- bare TiN(100) surface, reaction MoCl5 → MoCl4* + Cl* at a full inhibitor layer of 1-hexyne (bound by BuCCH → C6H9* + ½ H2; 5.6 per nm²), less one molecule per cell,, 1.78 nm² periodic slab, gas held at 10 Pa: transition-state theory on optB88-vdW//r²SCAN+rVV10 (remark: not checked against measurements; from a constrained structure, not a true saddle; the inhibitors move aside, over an unknown barrier; the top may be a constrained point on the way into the layer; with estimated vibrations) log10 of the reaction probability per surface collision at 400 °C 0.0
- the gas-phase abstraction Ir(acac)(CO)2 + CH3 → Ir(CH3C(O)CHC(CH2)O)(CO)2 + CH4, acac: acetylacetonate: transition-state theory with Eckart tunneling on ωB97M-V//ωB97X-D3(BJ) (remark: not checked against measurements) decadic logarithm of the fraction of reactive collisions in the infinite-pressure limit at 100 °C -8.6, decadic logarithm of the fraction of reactive collisions in the infinite-pressure limit at 200 °C -7.8, decadic logarithm of the fraction of reactive collisions in the infinite-pressure limit at 300 °C -7.1, decadic logarithm of the fraction of reactive collisions in the infinite-pressure limit at 400 °C -6.6
- bare Mo(110) surface, reaction Mo(C6H6)2 → C12H11Mo* + H* (by C-H scission) at a full inhibitor layer of aniline (bound by aniline → C6H6N* + ½ H2; 2.6 per nm²), 1.54 nm² periodic slab, gas held at 10 Pa: transition-state theory on rev-vdW-DF2//r²SCAN+rVV10 (remark: not checked against measurements; a structure isn't fully relaxed; an unconfirmed saddle; the inhibitors move aside, over an unknown barrier; with estimated vibrations) log10 of the reaction probability per surface collision at 250 °C -17.0
- bimolecular oxidative-addition reaction between CoCl2(g) and HCl(g) producing CoHCl3(g): transition-state theory with Eckart tunneling on ωB97M-V//ωB97X-D3(BJ) (remark: this method missed its lab check on rates; in ωB97M-V at 300 °C it's limited by the product's own Gibbs energy, so only an upper bound; spin-contaminated; a species has a lower, rearranged form; needs a change of spin, so may be far slower; may be far slower at low pressure; a path in another spin may be far faster) log10 of the reaction probability per collision (100 °C, doublet path, high-pressure limit) -36.1, log10 of the reaction probability per collision (200 °C, doublet path, high-pressure limit) -29.1, log10 of the reaction probability per collision (300 °C, doublet path, high-pressure limit) -24.4, log10 of the reaction probability per collision (400 °C, doublet path, high-pressure limit) -21.2
- β-Si3N4(0001) with 6.0 OH and 6.0 NH per nm², reaction O-H* + MoOF4 → O-MoOF3* + HF, 1.50 nm² cell, gas at 10 Pa: transition-state theory on r²SCAN+rVV10 (remark: this method missed its lab check on sticking probabilities; from a constrained structure, not a true saddle; the slab has a lower form; with estimated vibrations) log10 of the reaction probability per surface collision at 250 °C -4.8
- amorphous SiO2 with 4.1 OH/nm², functionalized by O-H* + MoCl5 → O-MoCl4* + HCl, reaction MoCl4* + H2 → MoHCl3* + HCl, 1.45 nm² periodic slab, gas held at 10 Pa: transition-state theory on rev-vdW-DF2//r²SCAN+rVV10 (remark: not checked against measurements; from a constrained structure, not a true saddle; one patch of a glass that a learned potential made; the precursor's own reaction is doubtful; the slab has a lower form; with estimated vibrations) log10 of the reaction probability per surface collision at 250 °C -10.5
- gas-phase reaction Si(CH3)3(NHSi(CH3)3) + Si(OH)3(Si(OH)3) → Si(CH3)3(Si(OH)3) + Si(CH3)3(NHSi(OH)3), second reactant: a molecular model of an oxygen vacancy, which is an Si-Si bond; surface modeled: silica: transition-state theory with Eckart tunneling on ωB97M-V//ωB97X-D3(BJ) (remark: not checked against measurements) decadic logarithm of the fraction of reactive collisions in the infinite-pressure limit at 100 °C -24.6, decadic logarithm of the fraction of reactive collisions in the infinite-pressure limit at 200 °C -21.4, decadic logarithm of the fraction of reactive collisions in the infinite-pressure limit at 300 °C -19.4, decadic logarithm of the fraction of reactive collisions in the infinite-pressure limit at 400 °C -17.9
- the gas-phase protolysis SiH2Cl2 + H2O2 → SiH2ClOOH + HCl: transition-state theory with Eckart tunneling on ωB97M-V//ωB97X-D3(BJ) (remark: this method missed its lab check on rates; part of the path wasn't followed, so the barrier may be higher) decadic logarithm of the fraction of reactive collisions in the infinite-pressure limit at 100 °C -14.4, decadic logarithm of the fraction of reactive collisions in the infinite-pressure limit at 200 °C -12.4, decadic logarithm of the fraction of reactive collisions in the infinite-pressure limit at 300 °C -11.1, decadic logarithm of the fraction of reactive collisions in the infinite-pressure limit at 400 °C -10.1
- the gas-phase reaction Ru(chd)(CO)2 + Si(OOH)(OSiH3)3 → RuH(OOSi(OSiH3)3)(chd)(CO)2, second reactant: a molecular model of a hydroperoxide; surface modeled: silica; chd: 1,3-cyclohexadiene: transition-state theory with Eckart tunneling on ωB97M-V//ωB97X-D3(BJ) (remark: not checked against measurements) decadic logarithm of the fraction of reactive collisions in the infinite-pressure limit at 100 °C -13.8, decadic logarithm of the fraction of reactive collisions in the infinite-pressure limit at 200 °C -12.7, decadic logarithm of the fraction of reactive collisions in the infinite-pressure limit at 300 °C -11.9, decadic logarithm of the fraction of reactive collisions in the infinite-pressure limit at 400 °C -11.4
- gas-phase reaction SiCl(CH3)3 + SiH3NHSiH3 → Si(CH3)3(N(SiH3)2) + HCl, second reactant: a molecular model of an imide bridge; surface modeled: silicon nitride: transition-state theory with Eckart tunneling on ωB97M-V//ωB97X-D3(BJ) (remark: not checked against measurements) decadic logarithm of the fraction of reactive collisions in the infinite-pressure limit at 100 °C -23.9, decadic logarithm of the fraction of reactive collisions in the infinite-pressure limit at 200 °C -20.2, decadic logarithm of the fraction of reactive collisions in the infinite-pressure limit at 300 °C -17.8, decadic logarithm of the fraction of reactive collisions in the infinite-pressure limit at 400 °C -16.1
- reaction of MoCl5 with N2H4 to form Mo(NH2NH)Cl4 and HCl in the gas phase: transition-state theory with Eckart tunneling on ωB97M-V//ωB97X-D3(BJ) (remark: this method missed its lab check on rates; overstated, as the saddle lies below the reactants) decadic logarithm of the fraction of reactive collisions in the infinite-pressure limit at 100 °C -1.6, decadic logarithm of the fraction of reactive collisions in the infinite-pressure limit at 200 °C -2.5, decadic logarithm of the fraction of reactive collisions in the infinite-pressure limit at 300 °C -3.0, decadic logarithm of the fraction of reactive collisions in the infinite-pressure limit at 400 °C -3.4
- bimolecular oxidative-addition reaction between PtCl2(CO)2(g) and SiH2Cl2(g) producing Pt(SiH2Cl)Cl3(CO)2(g): transition-state theory with Eckart tunneling on ωB97M-V//ωB97X-D3(BJ) (remark: this method missed its lab check on rates; part of the path wasn't followed, so the barrier may be higher; may be far slower at low pressure) decadic logarithm of the fraction of reactive collisions in the infinite-pressure limit at 100 °C -32.2, decadic logarithm of the fraction of reactive collisions in the infinite-pressure limit at 200 °C -26.6, decadic logarithm of the fraction of reactive collisions in the infinite-pressure limit at 300 °C -22.9, decadic logarithm of the fraction of reactive collisions in the infinite-pressure limit at 400 °C -20.3
- amorphous Ta2O5 surface with an OH density of 4.7 nm⁻², reaction C4H10O3P* + H2O → BuPO3H2 + OH* at a full inhibitor layer of butylphosphonic acid (bound by BuPO3H2 + OH* → PC4H10O3* + H2O; 4.7 per nm²), 1.27 nm² periodic slab, gas held at 10 Pa: transition-state theory on r²SCAN+rVV10 (remark: this method missed its lab check on layers' densities and losses; a higher saddle may lie on the way; no saddle was found; one patch of a glass that a learned potential made; the barrier from the intact adsorbed state is unknown; the reference surface relaxed to a lower form; the slab has a lower form) log10 of the reaction probability per surface collision at 250 °C -9.3
- gas-phase reaction Si(CH3)2(N(CH3)2)2 + Si(OH)(NH2)3 → Si(CH3)2(N(CH3)2)(OSi(NH2)3) + HN(CH3)2, second reactant: a molecular model of a silanol on nitride; surface modeled: silicon nitride: transition-state theory with Eckart tunneling on ωB97M-V//ωB97X-D3(BJ) (remark: not checked against measurements; part of the path wasn't followed, so the barrier may be higher) decadic logarithm of the fraction of reactive collisions in the infinite-pressure limit at 100 °C -15.8, decadic logarithm of the fraction of reactive collisions in the infinite-pressure limit at 200 °C -14.2, decadic logarithm of the fraction of reactive collisions in the infinite-pressure limit at 300 °C -13.1, decadic logarithm of the fraction of reactive collisions in the infinite-pressure limit at 400 °C -12.3
- bare Ru(0001) surface, reaction RuO4 → RuO3* + O* at a full inhibitor layer of isopropanol (bound by iPrOH → C3H7O* + ½ H2; 3.8 per nm²), 1.57 nm² periodic slab, gas held at 10 Pa: transition-state theory on rev-vdW-DF2//r²SCAN+rVV10 (remark: not checked against measurements; an upper limit; the inhibitors move aside, over an unknown barrier; with estimated vibrations) log10 of the reaction probability per surface collision at 250 °C 0.0
- gas-phase reaction CH3CH2OH + Si(NH2)4 → NH3 + Si(NH2)3(OCH2CH3), second reactant: a molecular model of an amino group; surface modeled: silicon nitride: transition-state theory with Eckart tunneling on ωB97M-V//ωB97X-D3(BJ) (remark: not checked against measurements) decadic logarithm of the fraction of reactive collisions in the infinite-pressure limit at 100 °C -14.4, decadic logarithm of the fraction of reactive collisions in the infinite-pressure limit at 200 °C -12.6, decadic logarithm of the fraction of reactive collisions in the infinite-pressure limit at 300 °C -11.4, decadic logarithm of the fraction of reactive collisions in the infinite-pressure limit at 400 °C -10.5
- SiHCl3 + AlCl3 → SiCl4 + AlHCl2 (gas-phase ligand exchange): transition-state theory with Eckart tunneling on ωB97M-V//ωB97X-D3(BJ) (remark: not checked against measurements) decadic logarithm of the fraction of reactive collisions in the infinite-pressure limit at 100 °C -17.5, decadic logarithm of the fraction of reactive collisions in the infinite-pressure limit at 200 °C -15.0, decadic logarithm of the fraction of reactive collisions in the infinite-pressure limit at 300 °C -13.4, decadic logarithm of the fraction of reactive collisions in the infinite-pressure limit at 400 °C -12.2
- the gas-phase reaction Mo(MeCp)(CO)2(NO) + SiH(NH2)3 → MoH(CO)2(NO) + Si(NH2)3(cyclo[C(CH3)CHCHCHCH]), second reactant: a molecular model of a hydride on nitride; surface modeled: silicon nitride: transition-state theory with Eckart tunneling on ωB97M-V//ωB97X-D3(BJ) (remark: not checked against measurements; in ωB97M-V at 300 °C it's limited by the products' separation, so only an upper bound; another of the model's groups binds in the highest saddle, which may lie too low) decadic logarithm of the fraction of reactive collisions in the infinite-pressure limit at 100 °C -41.1, decadic logarithm of the fraction of reactive collisions in the infinite-pressure limit at 200 °C -32.0, decadic logarithm of the fraction of reactive collisions in the infinite-pressure limit at 300 °C -26.1, decadic logarithm of the fraction of reactive collisions in the infinite-pressure limit at 400 °C -22.0
- gas-phase reaction Hf(N(CH3)2)3Cp + Si(NH2)4 → Hf(NHSi(NH2)3)(N(CH3)2)2Cp + HN(CH3)2, second reactant: a molecular model of an amino group; surface modeled: silicon nitride: transition-state theory with Eckart tunneling on ωB97M-V//ωB97X-D3(BJ) (remark: not checked against measurements; another of the model's groups binds in the highest saddle, which may lie too low; overstated, as the saddle lies below the reactants) decadic logarithm of the fraction of reactive collisions in the infinite-pressure limit at 100 °C -8.1, decadic logarithm of the fraction of reactive collisions in the infinite-pressure limit at 200 °C -8.0, decadic logarithm of the fraction of reactive collisions in the infinite-pressure limit at 300 °C -8.0, decadic logarithm of the fraction of reactive collisions in the infinite-pressure limit at 400 °C -7.9
- bimolecular oxidative-addition reaction between Ni(PF3)3(g) and HI(g) producing NiHI(PF3)3(g): transition-state theory with Eckart tunneling on ωB97M-V//ωB97X-D3(BJ) (remark: this method missed its lab check on rates; in ωB97M-V at 300 °C it's limited by collisions, so only an upper bound; overstated, as the saddle lies below the reactants; may be far slower at low pressure) decadic logarithm of the fraction of reactive collisions in the infinite-pressure limit at 100 °C 0.0, decadic logarithm of the fraction of reactive collisions in the infinite-pressure limit at 200 °C 0.0, decadic logarithm of the fraction of reactive collisions in the infinite-pressure limit at 300 °C -0.2, decadic logarithm of the fraction of reactive collisions in the infinite-pressure limit at 400 °C -0.5
- the gas-phase ligand exchange WOF4 + SiH2Cl2 → WOClF3 + SiH2ClF: transition-state theory with Eckart tunneling on ωB97M-V//ωB97X-D3(BJ) (remark: not checked against measurements; part of the path wasn't followed, so the barrier may be higher) decadic logarithm of the fraction of reactive collisions in the infinite-pressure limit at 100 °C -12.0, decadic logarithm of the fraction of reactive collisions in the infinite-pressure limit at 200 °C -10.6, decadic logarithm of the fraction of reactive collisions in the infinite-pressure limit at 300 °C -9.6, decadic logarithm of the fraction of reactive collisions in the infinite-pressure limit at 400 °C -8.9
- IrCl3 + Zn(C2H5)2 → Ir(C2H5)Cl2 + Zn(C2H5)Cl (gas-phase ligand exchange): transition-state theory with Eckart tunneling on ωB97M-V//ωB97X-D3(BJ) (remark: not checked against measurements; overstated, as the saddle lies below the reactants; strong spin-orbit coupling is left out) decadic logarithm of the fraction of reactive collisions in the infinite-pressure limit at 100 °C 0.0, decadic logarithm of the fraction of reactive collisions in the infinite-pressure limit at 200 °C -0.1, decadic logarithm of the fraction of reactive collisions in the infinite-pressure limit at 300 °C -0.5, decadic logarithm of the fraction of reactive collisions in the infinite-pressure limit at 400 °C -1.3
- protolytic ligand substitution of Zn(C2H5)2(g) with CH3CH(CH3)OH(g) that produces Zn(CH3CH(CH3)O)(C2H5)(g) and releases C2H6(g): transition-state theory with Eckart tunneling on ωB97M-V//ωB97X-D3(BJ) (remark: this method missed its lab check on rates) decadic logarithm of the fraction of reactive collisions in the infinite-pressure limit at 100 °C -14.0, decadic logarithm of the fraction of reactive collisions in the infinite-pressure limit at 200 °C -12.6, decadic logarithm of the fraction of reactive collisions in the infinite-pressure limit at 300 °C -11.6, decadic logarithm of the fraction of reactive collisions in the infinite-pressure limit at 400 °C -10.8
- amorphous Si2N2O with 1.7 NH2, 3.4 OH and 3.4 NH per nm², reaction O-H* + HfCl4 → O-HfCl3* + HCl, 1.18 nm² cell, gas at 10 Pa: transition-state theory on optB88-vdW//r²SCAN+rVV10 (remark: r2SCAN+rVV10 missed its lab check on sticking probabilities; its edge-sharing tetrahedra may be unusually reactive; one patch of a glass that a learned potential made; the saddle may be that of another motion; the slab has a lower form) log10 of the reaction probability per surface collision at 250 °C 0.0
- Si(100)-(2×1), with one H on each dimer atom, reaction Si-H* + Mo(NMe2)4 → Si-Mo(NMe2)3* + HNMe2 (Mo(NMe2)4 = tetrakis(dimethylamido)molybdenum), 1.18 nm² cell, gas at 10 Pa: transition-state theory on r²SCAN+rVV10 (remark: this method missed its lab check on sticking probabilities; a higher saddle may lie on the way) log10 of the reaction probability per surface collision at 250 °C -5.8
- gas-phase protolysis Ru(EtCp)(dmpd) + HCOOH → Ru(EtCp)(HCOO) + Hdmpd, Hdmpd: 2,4-dimethyl-1,3-pentadiene, dmpd: 2,4-dimethylpentadienyl: transition-state theory with Eckart tunneling on ωB97M-V//ωB97X-D3(BJ) (remark: this method missed its lab check on rates; part of the path wasn't followed, so the barrier may be higher) decadic logarithm of the fraction of reactive collisions in the infinite-pressure limit at 100 °C -15.4, decadic logarithm of the fraction of reactive collisions in the infinite-pressure limit at 200 °C -13.4, decadic logarithm of the fraction of reactive collisions in the infinite-pressure limit at 300 °C -12.1, decadic logarithm of the fraction of reactive collisions in the infinite-pressure limit at 400 °C -11.1
- hydroxylated (-111) surface of monoclinic ZrO2, with 4.5 bridging OH groups per nm², reaction O-H* + Hf(OtBu)4 → O-Hf(OtBu)3* + tBuOH (Hf(OtBu)4 = tetrakis(tert-butoxo)hafnium), 1.33 nm² periodic slab, gas held at 10 Pa: transition-state theory on r²SCAN+rVV10 (remark: this method missed its lab check on sticking probabilities) log10 of the reaction probability per surface collision at 250 °C 0.0
- NiSi(010) (bare, space group Pnma, shortest axis b), reaction MoCl5 → MoCl4* + Cl*, 1.13 nm² periodic slab, gas held at 10 Pa: transition-state theory on r²SCAN+rVV10 (remark: this method missed its lab check on sticking probabilities; an upper limit; no saddle was found; the slab has a lower form) log10 of the reaction probability per surface collision at 250 °C 0.0
- bimolecular oxidative-addition reaction between Ru(CO)3(g) and NH3(g) producing RuH(NH2)(CO)3(g): transition-state theory with Eckart tunneling on ωB97M-V//ωB97X-D3(BJ) (remark: this method missed its lab check on rates; overstated, as the saddle lies below the reactants; may be far slower at low pressure) decadic logarithm of the fraction of reactive collisions in the infinite-pressure limit at 100 °C -1.5, decadic logarithm of the fraction of reactive collisions in the infinite-pressure limit at 200 °C -2.2, decadic logarithm of the fraction of reactive collisions in the infinite-pressure limit at 300 °C -2.7, decadic logarithm of the fraction of reactive collisions in the infinite-pressure limit at 400 °C -2.9
- bare Co(0001) surface, reaction Ru(EtCp)2 → C14H17Ru* + H* (by C-H scission; Ru(EtCp)2 = bis(ethylcyclopentadienyl)ruthenium) at a full inhibitor layer of bis(dimethylamino)dimethylsilane (bound by SiMe2(NMe2)2 → SiC6H17N2* + ½ H2; 0.7 per nm²), 1.47 nm² periodic slab, gas held at 10 Pa: transition-state theory on rev-vdW-DF2//r²SCAN+rVV10 (remark: not checked against measurements; the inhibitors move aside, over an unknown barrier; with estimated vibrations) log10 of the reaction probability per surface collision at 250 °C 0.0
- bimolecular oxidative-addition reaction between Co(CH2CHCH2)(CO)2(g) and HCl(g) producing CoH(CH2CHCH2)Cl(CO)2(g): transition-state theory with Eckart tunneling on ωB97M-V//ωB97X-D3(BJ) (remark: this method missed its lab check on rates; may be far slower at low pressure) decadic logarithm of the fraction of reactive collisions in the infinite-pressure limit at 100 °C -9.1, decadic logarithm of the fraction of reactive collisions in the infinite-pressure limit at 200 °C -8.1, decadic logarithm of the fraction of reactive collisions in the infinite-pressure limit at 300 °C -7.4, decadic logarithm of the fraction of reactive collisions in the infinite-pressure limit at 400 °C -6.8
- reaction of MoOCl4 with N2H4 to form MoO(NH2NH)Cl3 and HCl in the gas phase: transition-state theory with Eckart tunneling on ωB97M-V//ωB97X-D3(BJ) (remark: this method missed its lab check on rates; overstated, as the saddle lies below the reactants) decadic logarithm of the fraction of reactive collisions in the infinite-pressure limit at 100 °C -0.6, decadic logarithm of the fraction of reactive collisions in the infinite-pressure limit at 200 °C -1.6, decadic logarithm of the fraction of reactive collisions in the infinite-pressure limit at 300 °C -2.3, decadic logarithm of the fraction of reactive collisions in the infinite-pressure limit at 400 °C -2.7